Compound; Functional; Remark; Interfacial distance [Å]
RuAl(110) on CaO(110) (rock salt structure); r2SCAN+rVV10; -; 2.32
MgO (110)–K (110) interface; r2SCAN+rVV10; -; 2.35
LaAlO3 (11−20)–In (101) interface; r2SCAN+rVV10; -; 2.29
V-terminated SrVO3 (001)–Co (0001) interface; r2SCAN+rVV10; -; 1.93
Ta2O5 (110)–Ir (001) interface; r2SCAN+rVV10; -; 2.07
CuZn(110) on HfO2(101) (tetragonal zirconia structure); r2SCAN+rVV10; -; 2.36
TeO2 (100)–Ba (110) interface; r2SCAN+rVV10; the interface didn't stay intact; -3.33
baddeleyite-type ZrO2 (001)–V (110) interface; r2SCAN+rVV10; -; 1.23
AlF3 (11−20)–Ni (001) interface; r2SCAN+rVV10; -; 2.09
MgO (001)–TiN (001) interface; r2SCAN+rVV10; -; 2.96
Ga(010) on Mo2N(001) (anti-anatase structure); r2SCAN+rVV10; -; 2.18
diamond-type C (110)–Zn (0001) interface; r2SCAN+rVV10; -; 2.20
BaF2 (111)–Al3Sc (111) interface; r2SCAN+rVV10; -; 2.11
KBr (110)–Rh (111) interface; r2SCAN+rVV10; -; 2.71
CoSi (110)–Ti (0001) interface; r2SCAN+rVV10; -; 1.48
corundum-type Ga2O3 (11−20)–Ni (111) interface; r2SCAN+rVV10; -; 1.57